Computed values

Formula  Symmetry  Case  Theory  Remark  Ionization energy [eV]
La3CuSnSe7  P63  (10-10) surface, ending in half a plane of Cu over Se, from the bulk band edges  r2SCAN+rVV10  -  5.40
C26H28CdN4O8  P-1  (010) face, H-terminated, with a half-occupied layer of H, CH, C2ON, CH (out of CH2), H (out of CH2), C, C, C, C, H, a half-occupied layer of H, CN and H beneath, from the bulk band edges  HSE  -  5.00
CsGaTe2  C2/c  (110) face, terminated by 2 Te, with Ga beneath, from the bulk band edges  HSE  -  4.95
MnPt3Se8  R-3m  (0001) face, terminated by 4 Se, with MnPt3 beneath, from the bulk band edges  HSE  -  5.42
barium copper sulfur fluoride  P4/nmm  (101) face, S-terminated, with CuF beneath, from the bulk band edges  r²SCAN  -  3.76
melilite-type Sr2MnSi2O7  -  (110) face, Sr-terminated, with 2 O beneath, from the bulk band edges  HSE  -  4.85
InGa7Sb8  F-43m  (100) face, terminated by a half-occupied layer of Ga, with 4 Sb beneath, from the bulk band edges  r2SCAN+rVV10  -  4.44
Ti2Ru3As2  R3m  (10-11) face, terminated by a half-occupied layer of As, with Ru, Ti, Ru, As and Ru beneath, from the bulk band edges  HSE  -  4.20
Sc3GaO6  R-3  (21-34) surface, ending in Sc2O3 over Sc2Ga2O6, from the bulk band edges  HSE  -  7.08
Mg3BiSb  P3m1  (01-11) face, Bi-terminated, with Mg beneath, from the bulk band edges  HSE  -  4.76
RbZn2(HPO4)(PO4)  P-1  (010) surface, ending in H over ZnO2, from the bulk band edges  HSE  -  7.43
C2H10AlB5N2O10  Pc  (100) face, O-terminated, with BO beneath, from the bulk band edges  r2SCAN+rVV10  -  8.70
La2MgRuO6  R-3  (10-11) surface, ending in O over LaO, O and Ru, from the bulk band edges  r²SCAN  -  3.56
SrTm2O4  Pnma  (100) face, terminated by a half-occupied layer of Sr, with O, O, Tm2O, O, O, Tm2O, O, O, 2 Sr and O beneath, from the bulk band edges  HSE  4f levels left out  4.82
Ag2CuPS4  I-4  (112) face, S-terminated, with 2 S beneath, from the bulk band edges  r²SCAN  -  5.83
La2Cu2O5  C2/c  (001) face, Cu-terminated, with CuO2 beneath, from the bulk band edges  r²SCAN  -  5.17
BaSnSiSe4  P21/m  (10-1) face, Sn-terminated, with Se beneath, from the bulk band edges  HSE  -  5.15
ZrSi2O6  C2/c  (100) surface, ending in 2 O over Si and O, from the bulk band edges  HSE  -  9.64
rubidium ruthenate  Pnma  (101) face, terminated by 2 O, with Rb beneath, from the bulk band edges  r²SCAN  -  4.02
hexagonal sodium phosphide  -  (0001) face, Na-terminated, with NaP beneath, from the bulk band edges  HSE  -  2.93
hexagonal Al4SiC4  -  (11-20) face, Al4SiC4-terminated, with Al4SiC4 beneath, from the bulk band edges  r²SCAN  -  4.68
CuAlGeS4  I-4  (110) face, terminated by a half-occupied layer of GeS2, with CuAlS2 beneath, from the bulk band edges  r²SCAN  -  6.10
Cu2CdSiS4  I-42m  (001) face, terminated by a half-occupied layer of Cu, with 2 S beneath, from the bulk band edges  HSE  -  5.63
Ga3AlO6  R-3  (01-12) face, terminated by 2 O, with 2 Ga beneath, from the bulk band edges  HSE  -  9.14
Na2CrO4·4H2O  P21/c  (011) surface, ending in H over half a plane of O, half a plane of O, H, NaH2 and OH2, from the bulk band edges  r²SCAN  -  7.25
NaTb(SO4)2·H2O  P3121  (11-20) face, terminated by 3 O, with O2H2 beneath, from the bulk band edges  r²SCAN  4f levels left out  8.23
Ag3InGa2Se6  I-4  (105) face, Se-terminated, with Ga and Se beneath, from the bulk band edges  HSE  -  6.02
PtSnSe  Pca21  (021) face, terminated by a half-occupied layer of Se, with Pt beneath, from the bulk band edges  r²SCAN  -  5.37
Li2NbF6  P-31m  (10-11) face, F-terminated, with F and Li beneath, from the bulk band edges  r²SCAN  -  5.12
CaMg2F6  C2/m  (110) face, F-terminated, with F and Mg beneath, from the bulk band edges  r²SCAN  -  9.24
antiperovskite Ca3BiN  Pm-3m  (210) surface, ending in half a plane of CaBi over Ca2N, from the bulk band edges  r²SCAN  -  3.09
La2ZnO4  C2/m  (010) surface, ending in La2ZnO4 over La2ZnO4, from the bulk band edges  HSE  -  5.20